Calculated properties

the gas-phase protolysis Ni(CH2CHCH2)2 + HCOOH → Ni(CH2CHCH2)(HCOO) + CH3CHCH2 by PW6B95-D3(BJ)//ωB97X-D3(BJ) (remark: the same calculation in ωB97M-V missed its lab check on activation energies) => Δ‡H at 298 K (singlet PES, referenced to separated reactants) 38.4 kJ mol⁻¹
the gas-phase reaction Al(N(CH3)2)2(EtCp) → Al(cyclo[C(CHCH3)CHCHCHCH])(N(CH3)2) + HN(CH3)2 by ωB97M(2)//PBE0-D3(BJ) (remark: the same calculation in ωB97M-V missed its lab check on main-group barriers; the saddle lies below the separated products) => ΔH‡(298 K), single step 151.3 kJ mol⁻¹
gas-phase reaction Se(NHtBu)2 → Se(NH2)(NHtBu) + Me2C=CH2 by CCSD(T)//PBE0-D3(BJ) (remark: not checked against measurements) => one-step activation enthalpy at 298 K 274.3 kJ mol⁻¹
gas-phase reaction Ru(Me-amd)2(CO)2 + NH3 → Ru(NH2)(Me-amd)(CO)2 + HMe-amd, Me-amd: N,N'-dimethylacetamidinato by ωB97M(2)//PBE0-D3(BJ) (remark: not checked against measurements; the saddle lies below the separated products; the reactants first form a complex; the barrier from the reactants' complex may be much higher) => single-step enthalpy barrier at 298 K from separated reactants -11.0 kJ mol⁻¹
gas-phase reaction Zn(nPr)Cl → ZnHCl + propene by PBE0-D3(BJ) (remark: not checked against measurements) => one-step activation enthalpy at 298 K 202.2 kJ mol⁻¹, activation entropy ΔS‡ at T = 298 K and p = 1 bar for a single step -10 J/(mol K)
AlCl3 + SiH(CH3)3 → AlHCl2 + SiCl(CH3)3 (gas-phase ligand exchange) by PW6B95-D3(BJ)//ωB97X-D3(BJ) (remark: not checked against measurements) => Δ‡H at 298 K (singlet PES, referenced to separated reactants) 32.5 kJ mol⁻¹
gas-phase reaction HfCl3(NHiPr) → HfCl3(NH2) + propene by PBE0-D3(BJ) (remark: not checked against measurements) => one-step activation enthalpy at 298 K 285.5 kJ mol⁻¹, activation entropy ΔS‡ at T = 298 K and p = 1 bar for a single step 16 J/(mol K)
gas-phase reaction Al(C2H5)F2 → AlHF2 + C2H4 by r2SCAN+rVV10//PBE0-D3(BJ) (remark: the same calculation in ωB97M-V missed its lab check on main-group barriers) => ΔH‡(298 K), single step 144.6 kJ mol⁻¹
the gas-phase reaction Hf(OtBu)4 + H2S → Hf(OtBu)3(SH) + tBuOH by PBE0-D3(BJ) (remark: not checked against measurements; the saddle lies below the separated products; the barrier from the reactants' complex may be much higher) => single-step enthalpy barrier at 298 K from separated reactants -3.8 kJ mol⁻¹, activation entropy ΔS‡ at 298 K and 1 bar, elementary step, referenced to the isolated reactants -201 J/(mol K)
gas-phase reaction SiMe2Cl2 + HF → SiMeFCl2 + CH4 by CCSD(T)//PBE0-D3(BJ) (remark: not checked against measurements; the barrier from the reactants' complex may be much higher) => single-step enthalpy barrier at 298 K from separated reactants 165.5 kJ mol⁻¹
GeCl4 + SiH2Cl2 → GeHCl3 + SiHCl3 (gas-phase ligand exchange) by CCSD(T)//ωB97X-D3(BJ) (remark: not checked against measurements; its basis overbinds saddles with such heavy atoms, so the barrier is probably too low) => Δ‡H at 298 K (singlet PES, referenced to separated reactants) 174.3 kJ mol⁻¹
HfI4 + Si2H6 → HfHI3 + SiH3SiH2I (gas-phase ligand exchange) by CCSD(T)//ωB97X-D3(BJ) (remark: not checked against measurements; the saddle lies below the separated products; its basis overbinds saddles with such heavy atoms, so the barrier is probably too low) => Δ‡H at 298 K (singlet PES, referenced to separated reactants) 93.4 kJ mol⁻¹
gas-phase reaction MoF5 + NH3 → MoF4(NH2) + HF by CCSD(T)//PBE0-D3(BJ) (remark: not checked against measurements; the reactants first form a complex; the barrier from the reactants' complex may be much higher) => single-step enthalpy barrier at 298 K from separated reactants -11.1 kJ mol⁻¹
gas-phase reaction MoOF4 + C6H5OH → Mo(OC6H5)(OH)F4, second reactant: a molecular model of a phenolic hydroxyl; surface modeled: an oxidised carbon mask, or a resist by ωB97M-V//ωB97X-D3(BJ) (ωB97X-V for some structures) (remark: not checked against measurements) => Δ‡H at 298 K (singlet PES, referenced to separated reactants) 99.3 kJ mol⁻¹
gas-phase reaction Ta(N(CH3)2)5 → Ta(CH3NCH2)(N(CH3)2)3 + HN(CH3)2 by RPBE//PBE0-D3(BJ) (remark: the same calculation in ωB97M-V missed its lab check on main-group barriers) => ΔH‡(298 K), single step 122.8 kJ mol⁻¹
the gas-phase reaction TaBr5 + H2 → TaHBr4 + HBr by ωB97M-V//PBE0-D3(BJ) in PySCF (remark: not checked against measurements) => single-step enthalpy barrier at 298 K from separated reactants 105.1 kJ mol⁻¹
the gas-phase reaction GaMe2(OiPr) + H2O → GaMe(OH)(OiPr) + CH4 by PBE0-D3(BJ) (remark: not checked against measurements; the barrier from the reactants' complex may be much higher) => single-step enthalpy barrier at 298 K from separated reactants 54.5 kJ mol⁻¹, activation entropy ΔS‡ at 298 K and 1 bar, elementary step, referenced to the isolated reactants -157 J/(mol K)
the gas-phase reaction Ti(OEt)4 → Ti(OH)(OEt)3 + C2H4 by ωB97M-V//PBE0-D3(BJ) (remark: not checked against measurements) => one-step activation enthalpy at 298 K 262.2 kJ mol⁻¹, Gibbs free energy of activation at 298 K and 1 bar (one step) 263 kJ mol⁻¹, Gibbs free energy of activation at 500 K and 1 bar (one step) 263 kJ mol⁻¹, Gibbs free energy of activation at 700 K and 1 bar (one step) 263 kJ mol⁻¹
the gas-phase reaction Te(OtBu)2 + H2O → Te(OH)(OtBu) + tBuOH by PBE0-D3(BJ)//ωB97M-V (remark: not checked against measurements; the barrier from the reactants' complex may be much higher) => single-step enthalpy barrier at 298 K from separated reactants 52.2 kJ mol⁻¹
gas-phase reaction GeEt4 + H2S → GeEt3(SH) + C2H6 by ωB97M(2)//PBE0-D3(BJ) (remark: not checked against measurements; the barrier from the reactants' complex may be much higher) => single-step enthalpy barrier at 298 K from separated reactants 197.8 kJ mol⁻¹
the gas-phase reaction Ti(NEt2)4 + H2O → Ti(NEt2)3(OH) + HNEt2 by ωB97M-V//PBE0-D3(BJ) (remark: not checked against measurements; the barrier from the reactants' complex may be much higher) => single-step enthalpy barrier at 298 K from separated reactants 1.3 kJ mol⁻¹, activation Gibbs energy ΔG‡ at 298 K and 1 bar for a single step, with separated reactants as the zero of energy 59 kJ mol⁻¹, activation Gibbs energy ΔG‡ at 500 K and 1 bar for a single step, with separated reactants as the zero of energy 95 kJ mol⁻¹, activation Gibbs energy ΔG‡ at 700 K and 1 bar for a single step, with separated reactants as the zero of energy 130 kJ mol⁻¹
protolytic cleavage of a ligand from Rh(CH2CHCH2)3 by CH3CH(CH3)OH yielding Rh(CH3CH(CH3)O)(CH2CHCH2)2 and CH3CHCH2 in the gas phase by ωB97M-V//ωB97X-D3(BJ) (remark: this method missed its lab check on activation energies; the saddle lies below the separated products) => Δ‡H at 298 K (singlet PES, referenced to separated reactants) 53.7 kJ mol⁻¹
gas-phase silylation reaction TaF5 + Si2Cl6 → Ta(SiCl3)F4 + SiCl3F by PBE0-D3(BJ)//ωB97X-D3(BJ) (remark: not checked against measurements) => Δ‡H at 298 K (singlet PES, referenced to separated reactants) 123.2 kJ mol⁻¹
gas-phase oxidative addition Rh(MeCp) + H2O → RhH(MeCp)(OH) by PBE0-D3(BJ)//ωB97X-D3(BJ) (remark: the same calculation in ωB97M-V missed its lab check on activation energies) => ΔH‡ (298 K, triplet path, vs. separated reactants) 34.8 kJ mol⁻¹
gas-phase reaction Hf(CH3)2Cp2 → Hf(CH2)Cp2 + CH4 by optB88-vdW//PBE0-D3(BJ) (remark: the same calculation in ωB97M-V missed its lab check on main-group barriers; the saddle lies below the separated products) => ΔH‡(298 K), single step 156.9 kJ mol⁻¹
the gas-phase reaction Ge(NHtBu)4 → Ge(NH2)(NHtBu)3 + Me2C=CH2 by PBE0-D3(BJ) (remark: not checked against measurements) => one-step activation enthalpy at 298 K 259.2 kJ mol⁻¹, activation entropy ΔS‡ at T = 298 K and p = 1 bar for a single step -8 J/(mol K)
the gas-phase silylation SiHCl3 + Si2H6 → SiH3SiCl3 + SiH4 by CCSD(T)//ωB97X-D3(BJ) (remark: not checked against measurements) => Δ‡H at 298 K (singlet PES, referenced to separated reactants) 269.9 kJ mol⁻¹
the gas-phase reaction Ga(NMe2) → GaH + MeN=CH2 by r2SCAN-D4//PBE0-D3(BJ) (remark: not checked against measurements; the saddle lies below the separated products) => one-step activation enthalpy at 298 K 144.6 kJ mol⁻¹
BCl3 + Al(CH3)3 → BCl2CH3 + Al(CH3)2Cl (gas-phase ligand exchange) by PBE0-D3(BJ)//ωB97X-D3(BJ) (remark: not checked against measurements) => Δ‡H at 298 K (singlet PES, referenced to separated reactants) -4.5 kJ mol⁻¹
the gas-phase reaction Hf(NMe2)4 + H2S → Hf(NMe2)3(SH) + HNMe2 by ωB97M(2)//PBE0-D3(BJ) (remark: not checked against measurements; the reactants first form a complex; the barrier from the reactants' complex may be much higher) => single-step enthalpy barrier at 298 K from separated reactants -1.7 kJ mol⁻¹
gas-phase oxidative addition Ru(C2H5)Cp(CO) + HI → RuH(C2H5)CpI(CO) by PW6B95-D3(BJ)//ωB97X-D3(BJ) (remark: the same calculation in ωB97M-V missed its lab check on activation energies) => Δ‡H at 298 K (singlet PES, referenced to separated reactants) 16.6 kJ mol⁻¹
the gas-phase reaction MoHCl3 → MoCl2 + HCl by ωB97M-V//PBE0-D3(BJ) (remark: not checked against measurements; spin-contaminated; the products need a change of spin) => one-step activation enthalpy at 298 K 241.3 kJ mol⁻¹, Gibbs free energy of activation at 298 K and 1 bar (one step) 233 kJ mol⁻¹, Gibbs free energy of activation at 500 K and 1 bar (one step) 228 kJ mol⁻¹, Gibbs free energy of activation at 700 K and 1 bar (one step) 224 kJ mol⁻¹